DFT results

formula  symmetry  case  method  formation energy from the elements [eV/atom]
ReMo₂SSe₅  Cm  2D form, 1 layer thick  r²SCAN+D3(BJ)  -0.51